r2SCAN+rVV10//rev-vdW-DF2 run on SiH2Cl2* → SiHCl2* + H* elementary reaction on Si-terminated IrSi ((011) facet, axes b < a < c) with an Si precoverage of 7.6 per nm², surface cell area 1.57 nm² (remark: the same calculation in rev-vdW-DF2 missed its lab check on clean surfaces' barriers) finished: E_TS − E_IS, with the adsorbed reactant as initial state = 0.16 eV, apparent activation energy relative to the gas-phase reactant = -0.30 eV, ΔΔE_TS (covered − clean, each vs. gas phase) = 0.21 eV
rev-vdW-DF2 run on reaction Rh(CH2CHCHCH2)(Cp)* → Rh(CH2CHCCH2)(Cp)* + H* on Rh(211) precovered with 7.9 O per nm², surface cell area 1.78 nm² (remark: this method missed its lab check on clean surfaces' barriers; the surface itself rearranges; the layer rearranges into a higher form than its reference, and a lower one may exist) finished: E_TS − E_IS, with the adsorbed reactant as initial state = 1.07 eV, apparent activation energy relative to the gas-phase reactant = -0.87 eV, ΔΔE_TS (covered − clean, each vs. gas phase) = 2.00 eV
optB88-vdW//rev-vdW-DF2 run on the reaction CH3CH2I* → CH2CH2I* + H* on Ru(0001) precovered with 1.9 (MeCp) per nm², 1.59 nm² cell (remark: the same calculation in rev-vdW-DF2 missed its lab check on clean surfaces' barriers; the saddle is mainly another motion than the bond's breaking; further bonds break past the saddle; the top lies below the separated reactants or products) finished: E_TS − E_IS, with the adsorbed reactant as initial state = 0.05 eV
r2SCAN+rVV10//rev-vdW-DF2 run on the reaction SiH3Cl* → SiH3* + Cl* on Si-terminated MnP-type RhSi(011) (axes b < a < c) precovered with 10.1 F per nm², 1.58 nm² cell (remark: the same calculation in rev-vdW-DF2 missed its lab check on clean surfaces' barriers; the surface itself rearranges; the layer rearranges into a lower form than its reference; an adsorbed state may be short-lived; the layer has a lower arrangement that the search missed; the barrier may be too high, as the path starts above the reactants' lowest state; counts from the reactant's rearranged layer; the top may be too high, as its layer is in a higher form than the reactant's; may include a further rebuilding of the surface; a lower path, on which other bonds change too, may exist; DFT didn't follow the whole path) finished: E_TS − E_IS, with the adsorbed reactant as initial state = 3.43 eV
RPBE//rev-vdW-DF2 run on Al(N(CH3)2)2(EtCp)(ads) → Al(N(CH3)2)2(ads) + EtCp(ads) on CoAl(110) with mixed Al/Co termination (remark: an adsorbate's ring lies on the surface, and has nearly left its metal) finished: E_TS − E_IS, with the adsorbed reactant as initial state = 0.11 eV
r2SCAN+rVV10//rev-vdW-DF2 run on formation of Al* and N(CH3)2* from Al(N(CH3)2)* over the Al-terminated (100) facet of NiAl (remark: the same calculation in rev-vdW-DF2 missed its lab check) finished: E_TS − E_IS, with the adsorbed reactant as initial state = 0.95 eV
r2SCAN+rVV10//rev-vdW-DF2 run on HCl* dissociation into Cl* and H* on N-precovered, Si-terminated tetragonal WSi2(112) (7.2 N/nm²), surface cell area 1.24 nm² (remark: the same calculation in rev-vdW-DF2 missed its lab check on clean surfaces' barriers; the surface itself rearranges; an adsorbed state may be short-lived; the saddle has no imaginary mode on a rigid slab) finished: E_TS − E_IS, with the adsorbed reactant as initial state = 0.21 eV
r2SCAN+rVV10//rev-vdW-DF2 run on H elimination from Mo((CH3)3CN)2(N(CH3)2)2* to Mo((CH3)3CN)2(CH3NCH2)(N(CH3)2)* + H* on the Mo(110) slab precovered by 5.7 CH3 species per nm², surface cell area 1.75 nm² (remark: the same calculation in rev-vdW-DF2 missed its lab check on clean surfaces' barriers; getting through the layer probably has a higher barrier) finished: E_TS − E_IS, with the adsorbed reactant as initial state = 0.61 eV, apparent activation energy relative to the gas-phase reactant = -0.37 eV
rev-vdW-DF2 run on dissociation of adsorbed AlCl3 into adsorbed AlCl2 and Cl on Al/Sc-terminated Al3Sc(111) with 5.2 preadsorbed I atoms per nm², surface cell area 1.16 nm² (remark: this method missed its lab check on clean surfaces' barriers; the saddle has no imaginary mode on a rigid slab; the layer rearranges into a higher form than its reference, and a lower one may exist) finished: E_TS − E_IS, with the adsorbed reactant as initial state = 0.34 eV
RPBE//rev-vdW-DF2 run on Ru(C2H5)Cl(CO)3(a) → Ru(C2H4)Cl(CO)3(a) + H(a) on RuAl(110)-Al/Ru (remark: a ligand is bound by another atom than usual) finished: E_TS − E_IS, with the adsorbed reactant as initial state = 1.71 eV
optB88-vdW//rev-vdW-DF2 run on the reaction SiBr2I* → SiBr2* + I* on Si/Ti-terminated C54-TiSi2(131) (axes a < b < c) (remark: the same calculation in rev-vdW-DF2 missed its lab check; a reactant or product has no intact minimum) finished: E_TS − E_IS, with the adsorbed reactant as initial state = 0.02 eV
optB88-vdW//rev-vdW-DF2 run on the reaction HCOOH* → HCO* + OH* on Ir(111) precovered with 7.8 CO per nm², 1.03 nm² cell (remark: the same calculation in rev-vdW-DF2 missed its lab check on clean surfaces' barriers; the layer rearranges into a higher form than its reference, and a lower one may exist) finished: E_TS − E_IS, with the adsorbed reactant as initial state = 0.70 eV, reverse E_a relative to isolated adsorbed products = 0.23 eV, ΔΔE_TS (covered − clean, each vs. gas phase) = 0.51 eV
RPBE//rev-vdW-DF2 run on CH2CNH* → CH2CN* + H* step on the (001) face of Al/Cu-terminated η2-CuAl, indexed with b < c < a finished: E_TS − E_IS, with the adsorbed reactant as initial state = 1.60 eV, apparent activation energy relative to the gas-phase reactant = -0.41 eV
rev-vdW-DF2 run on dissociation of adsorbed SiCl2CH3 into adsorbed CH3 and SiCl2 on Ni/Si-terminated NiSi(010) (lattice parameters b < a < c) (remark: this method missed its lab check) finished: E_TS − E_IS, with the adsorbed reactant as initial state = 1.01 eV
r2SCAN+rVV10//rev-vdW-DF2 run on AlClI2* → AlI2* + Cl* on the Al-terminated Ni2Al3(10-11) surface (remark: the same calculation in rev-vdW-DF2 missed its lab check) finished: E_TS − E_IS, with the adsorbed reactant as initial state = 0.50 eV, apparent activation energy relative to the gas-phase reactant = -2.44 eV
RPBE//rev-vdW-DF2 run on reaction Ti(CH3)2Cp2* → Ti(CH3)Cp2* + CH3* on Si/Ti-terminated Ti5Si3(0001) (remark: the program warned about an electronic state) finished: E_TS − E_IS, with the adsorbed reactant as initial state = 1.16 eV, apparent activation energy relative to the gas-phase reactant = 1.01 eV
r2SCAN+rVV10//rev-vdW-DF2 run on reaction Al(C2H5)(dmap)* → Al(dmap)* + C2H5* on Al/Cu-terminated θ-CuAl2(101), dmap: 1-dimethylamino-2-propoxide (remark: the same calculation in rev-vdW-DF2 missed its lab check) finished: E_TS − E_IS, with the adsorbed reactant as initial state = 1.01 eV
optB88-vdW//rev-vdW-DF2 run on reaction HfH(cyclo[CCHCHCHCH])(NH)Cl* → HfH(cyclo[CCHCHCHCH])(NH)* + Cl* on Hf/N-terminated HfN(100) (remark: the same calculation in rev-vdW-DF2 missed its lab check) finished: E_TS − E_IS, with the adsorbed reactant as initial state = 0.35 eV
optB88-vdW//rev-vdW-DF2 run on cleavage of NbBr5* into NbBr4* + Br* on a NbSi2(10-12) slab terminated by Si and pre-covered by 6.5 CH3 per nm², surface cell area 1.53 nm² (remark: the same calculation in rev-vdW-DF2 missed its lab check on clean surfaces' barriers; the surface itself rearranges; includes a transfer of charge that depends on the cell, and is probably overstated; it may split as it lands; the barrier may be far too high, as the path may not begin at the reactant's lowest pose; the layer rearranges into a higher form than its reference, and a lower one may exist; may include a further rebuilding of the surface; only an estimate, as no saddle converged) finished: E_TS − E_IS, with the adsorbed reactant as initial state = 1.17 eV
r2SCAN+rVV10//rev-vdW-DF2 run on the reaction Ta(CH3)3Cl2* → Ta(CH3)2Cl2* + CH3* on Si-terminated TaSi2(10-12) precovered with 3.9 N(CH3)2 per nm², 1.53 nm² cell (remark: the same calculation in rev-vdW-DF2 missed its lab check on clean surfaces' barriers; the layer rearranges into a higher form than its reference, and a lower one may exist; getting through the layer probably has a higher barrier) finished: E_TS − E_IS, with the adsorbed reactant as initial state = 2.21 eV, apparent activation energy relative to the gas-phase reactant = 1.65 eV
rev-vdW-DF2 run on reaction Zr(CH3)* → Zr* + CH3* on Al-terminated D023-ZrAl3(110) (remark: this method missed its lab check; the saddle has no imaginary mode on a rigid slab) finished: E_TS − E_IS, with the adsorbed reactant as initial state = 0.88 eV
r2SCAN+rVV10//rev-vdW-DF2 run on elementary step Si2H6* → SiH3SiH2* + H* on the Si termination of CoSi2(111) at 9.9 nm⁻² Cl precoverage, surface cell area 1.12 nm² (remark: the same calculation in rev-vdW-DF2 missed its lab check on clean surfaces' barriers; the surface itself rearranges; the layer has a lower arrangement that the search missed; the layer rearranges into a higher form than its reference, and a lower one may exist; may include a further rebuilding of the surface; a lower path may have been missed) finished: E_TS − E_IS, with the adsorbed reactant as initial state = 2.08 eV
optB88-vdW//rev-vdW-DF2 run on the reaction SiH3CH3* → CH3* + SiH3* on Si-terminated tetragonal MoSi2(112) precovered with 6.5 CH3 per nm², 1.24 nm² cell (remark: the same calculation in rev-vdW-DF2 missed its lab check on clean surfaces' barriers; the surface itself rearranges; the layer rearranges into a lower form than its reference; the layer has a lower arrangement that the search missed; the barrier may be far too high, as the path may not begin at the reactant's lowest pose; counts from the reactant's rearranged layer; the top may be too high, as its layer is in a higher form than the reactant's; may include a further rebuilding of the surface) finished: E_TS − E_IS, with the adsorbed reactant as initial state = 3.10 eV
optB88-vdW//rev-vdW-DF2 run on CH3CH2CH2CH2(ads) → CH3CH2CH2CH(ads) + H(ads) on HfSi(210) (Si termination, b < c < a setting) (remark: the same calculation in rev-vdW-DF2 missed its lab check) finished: E_TS − E_IS, with the adsorbed reactant as initial state = 0.85 eV
optB88-vdW//rev-vdW-DF2 run on dissociation of adsorbed Mo(NH3)P(PF3)2 into adsorbed Mo(NH3)(PF3)2 and P on Mo/N-terminated β-Mo2N(001) (remark: the same calculation in rev-vdW-DF2 missed its lab check; only an estimate, as no saddle converged) finished: E_TS − E_IS, with the adsorbed reactant as initial state = 0.22 eV
RPBE//rev-vdW-DF2 run on H2* → 2 H* on the (110) facet of RhAl, Al/Rh-terminated and precovered with 6.9 Cl per nm², surface cell area 1.01 nm² finished: E_TS − E_IS, with the adsorbed reactant as initial state = 0.08 eV, reverse E_a relative to isolated adsorbed products = 0.30 eV, ΔΔE_TS (covered − clean, each vs. gas phase) = 0.22 eV
r2SCAN+rVV10//rev-vdW-DF2 run on bond scission in Ta(CH3)(NH2)Cl2* to give Ta(CH3)Cl2* and NH2* on the N-terminated ε-TaN(10-11) slab (remark: the same calculation in rev-vdW-DF2 missed its lab check) finished: E_TS − E_IS, with the adsorbed reactant as initial state = 0.83 eV
RPBE//rev-vdW-DF2 run on the reaction Pt(CH3)2(Cp)* → Pt(CH3)(Cp)* + CH3* on Pt(111) (remark: an adsorbate's ring lies on the surface, and has nearly left its metal) finished: E_TS − E_IS, with the adsorbed reactant as initial state = 0.82 eV
RPBE//rev-vdW-DF2 run on the reaction cyclo[CH(SiI)CHCHCHCH]* → cyclo[CH(Si)CHCHCHCH]* + I* on Si-terminated Mo5Si3(110) (remark: a bond is so stretched that an adsorbate may be little more than its pieces; the barrier may be far too high, as the path may not begin at the reactant's lowest pose) finished: E_TS − E_IS, with the adsorbed reactant as initial state = 0.24 eV
rev-vdW-DF2 run on surface reaction Al(CH3)Cl_ads → Al(CH3)_ads + Cl_ads on single-crystal Ni(111) (remark: this method missed its lab check; the saddle is mainly another motion than the bond's breaking) finished: E_TS − E_IS, with the adsorbed reactant as initial state = 0.07 eV